{"formula": "hydroxyl-covered β-Ga2O3(010) slab with 5.8 terminal and 5.8 bridging OH per nm² of surface", "case": "F atom (bonded to Ga of the surface; accepting an H bond from O) of reacted HF (split into F (on Ga) and H2O (with OH from the slab, with no bond to the surface)), coverage = 0.73/nm2", "xc": "r2SCAN+rVV10", "remark": "other products may be lower", "fluorine–gallium bond distance to the surface [angstrom]": 1.83, "H···acceptor distance of the hydrogen bond accepted from O [angstrom]": 1.77, "vertical position with respect to the top non-H surface atom prior to adsorption [angstrom]": -0.4}
{"formula": "gaseous Ni(NH2NH)(EtCp)", "xc": "PBE0-D3(BJ)//ωB97X-D3(BJ)", "triplet energy relative to the singlet state [kJ mol⁻¹]": 13.9}
{"formula": "gas-phase formation of RhClF5 and BCl2F from RhF6 and BCl3 via ligand exchange", "xc": "ωB97M-V//ωB97X-D3(BJ)", "remark": "not checked against measurements", "enthalpy change of the reaction at 298 K [kJ mol⁻¹]": -114.3, "reaction free energy ΔG at 100 °C and 1 bar [kJ mol⁻¹]": -128.1, "reaction free energy ΔG at 200 °C and 1 bar [kJ mol⁻¹]": -131.5, "reaction free energy ΔG at 300 °C and 1 bar [kJ mol⁻¹]": -134.9, "reaction free energy ΔG at 400 °C and 1 bar [kJ mol⁻¹]": -138.3}
{"formula": "structurally rearranged OH-functionalized amorphous Ta2O5 that has adsorbed 4.7 HCl molecules per square nanometer", "case": "reaction HCl(g) → HCl(surface, split or whole), in-plane supercell area: 1.27 nm2", "xc": "HSE06//r2SCAN+rVV10", "remark": "not checked against measurements; a rebuilt layer, which a real surface needn't reach; one patch of a glass that a learned potential made; the starting surface has a lower form", "mean energy of reaction for building up this coverage from zero [eV]": -0.74, "coverage-averaged reaction energy, 3.1 nm⁻² → this coverage [eV]": -0.25}